Computed values

- La6Pt2N in P2_1/c: r2SCAN formation energy -0.95 eV/atom
- Rh6AgGa5 in Cmmm, (001) surface: r2SCAN surface energy 1.78 J/m2